Relaxed structures from a DFT study of gaseous Co(CO)2(NO)(PMe3); name: dicarbonyl(nitrosyl)(trimethylphosphine)cobalt

They can include metastable forms and fragments. An ion may have rearranged or come apart. Learned potentials proposed many of the starting structures.

The neutral form of Co(CO)2(NO)(PMe3) (5 C, 1 Co, 9 H, 1 N, 3 O and 1 P atoms, singlet), relaxed in ωB97X-D3(BJ):
20
pbc="F F F"
Co -0.576 1.068 -1.365
C -1.744 -0.104 -2.119
O -2.489 -0.859 -2.544
C 0.896 0.942 -2.425
O 1.85 0.865 -3.05
N -1.108 2.561 -0.816
O -1.464 3.576 -0.361
C 0.692 -1.855 -0.053
P 0.107 -0.173 0.326
C 1.492 0.529 1.275
C -1.152 -0.465 1.607
H 1.538 -1.795 -0.753
H 1.008 -2.392 0.854
H -0.116 -2.417 -0.544
H 2.361 0.649 0.612
H 1.77 -0.109 2.128
H 1.205 1.525 1.642
H -2.007 -0.993 1.16
H -0.754 -1.058 2.445
H -1.511 0.505 1.982

The cation of Co(CO)2(NO)(PMe3) (5 C, 1 Co, 9 H, 1 N, 3 O and 1 P atoms, charge +1, doublet), relaxed in ωB97X-D3(BJ):
20
pbc="F F F"
Co -0.602 1.11 -1.502
C -1.766 -0.246 -2.212
O -2.445 -1.087 -2.531
C 1.028 0.87 -2.488
O 2.033 0.705 -2.97
N -1.015 2.475 -0.515
O -1.198 3.261 0.285
C 0.632 -1.801 -0.117
P 0.077 -0.131 0.312
C 1.464 0.61 1.21
C -1.222 -0.369 1.551
H 1.478 -1.749 -0.816
H 0.95 -2.344 0.786
H -0.186 -2.359 -0.596
H 2.33 0.712 0.54
H 1.748 -0.016 2.069
H 1.185 1.609 1.574
H -2.08 -0.887 1.097
H -0.847 -0.968 2.395
H -1.564 0.605 1.929

The anion of Co(CO)2(NO)(PMe3) (5 C, 1 Co, 9 H, 1 N, 3 O and 1 P atoms, charge -1, doublet), relaxed in ωB97X-D3(BJ):
20
pbc="F F F"
Co -0.459 0.91 -1.543
C -1.658 -0.21 -2.18
O -2.439 -0.989 -2.556
C 0.85 0.953 -2.733
O 1.718 0.803 -3.5
N -0.844 2.502 -0.743
O -1.181 2.982 0.322
C 0.694 -1.873 0.137
P 0.088 -0.144 0.235
C 1.416 0.633 1.23
C -1.21 -0.316 1.518
H 1.589 -1.897 -0.503
H 0.936 -2.296 1.127
H -0.08 -2.49 -0.345
H 2.335 0.673 0.626
H 1.613 0.097 2.174
H 1.106 1.666 1.449
H -2.04 -0.908 1.103
H -0.843 -0.791 2.444
H -1.59 0.694 1.738

The neutral form of Co(CO)2(PMe3) (5 C, 1 Co, 9 H, 2 O and 1 P atoms, doublet), relaxed in ωB97X-D3(BJ):
18
pbc="F F F"
Co 0.089 1.634 1.144
C -1.397 2.613 1.427
O -2.352 3.228 1.603
C 1.744 1.888 1.814
O 2.808 2.02 2.227
C 1.185 -0.272 -1.495
P -0.055 -0.161 -0.159
C 0.213 -1.727 0.74
C -1.6 -0.518 -1.066
H 1.069 0.585 -2.175
H 2.192 -0.225 -1.057
H 1.078 -1.203 -2.072
H -0.547 -1.835 1.528
H 0.154 -2.595 0.064
H 1.203 -1.706 1.219
H -2.428 -0.601 -0.347
H -1.825 0.321 -1.742
H -1.531 -1.448 -1.653

The cation of Co(CO)2(PMe3) (5 C, 1 Co, 9 H, 2 O and 1 P atoms, charge +1, triplet), relaxed in ωB97X-D3(BJ):
18
pbc="F F F"
Co -0.277 1.623 1.013
C -1.225 3.15 1.762
O -1.764 4.033 2.201
C 1.51 1.847 1.755
O 2.566 1.911 2.144
C 1.19 -0.251 -1.503
P -0.131 -0.313 -0.263
C 0.235 -1.786 0.73
C -1.625 -0.742 -1.198
H 1.009 0.575 -2.206
H 2.16 -0.087 -1.012
H 1.231 -1.196 -2.066
H -0.565 -1.953 1.466
H 0.315 -2.672 0.082
H 1.184 -1.651 1.268
H -2.471 -0.886 -0.51
H -1.876 0.068 -1.897
H -1.466 -1.67 -1.767

The anion of Co(CO)2(PMe3) (5 C, 1 Co, 9 H, 2 O and 1 P atoms, charge -1, singlet), relaxed in ωB97X-D3(BJ):
18
pbc="F F F"
Co 0.176 1.966 0.415
C -1.124 2.432 1.438
O -1.938 2.643 2.263
C 1.775 2.342 0.924
O 2.832 2.502 1.416
C 1.189 -0.829 -1.413
P -0.045 0.005 -0.313
C 0 -1.173 1.099
C -1.575 -0.616 -1.15
H 1.2 -0.322 -2.391
H 2.187 -0.706 -0.964
H 0.982 -1.904 -1.565
H -0.812 -0.916 1.795
H -0.104 -2.223 0.774
H 0.953 -1.043 1.633
H -2.44 -0.356 -0.521
H -1.695 -0.097 -2.114
H -1.561 -1.706 -1.327
